DFT results

Compound  System  Method  Remark  Result
O-O dimer formed by self-trapped holes (peroxide, defect charge +2) in a-InGaZnO4 prepared at a cooling rate of 3 K/ps  average over VBM sites, E_F at the CBM, referenced to the pristine film  HISS  a learned potential made the glass; not checked against measurements, and a related check on crystals missed  formation energy in charge state +2 4.25 eV
CH adsorbed on Ru(0001) with a precoverage of 3.9 CN nm⁻²  cell cross-section 1.02 nm^2  RPBE//rev-vdW-DF2  the same calculation in rev-vdW-DF2 missed its lab check on clean surfaces  formation energy relative to CH4(g) and H2(g) 1.21 eV; adsorption energy penalty vs. the clean surface (positive = weaker binding) 0.34 eV
BNB adsorbed on Mo(110)  -  optB88-vdW//rev-vdW-DF2  the same calculation in rev-vdW-DF2 missed its lab check  E_f [BH3(g)/NH3(g)/H2(g) reference] -3.27 eV
CH3NC(CH3)NCH adsorbed on Rh(111)  -  RPBE//rev-vdW-DF2  the same calculation in rev-vdW-DF2 missed its lab check; some starts fell apart, so it may be short-lived  E_f [CH4(g)/NH3(g)/H2(g) reference] 5.82 eV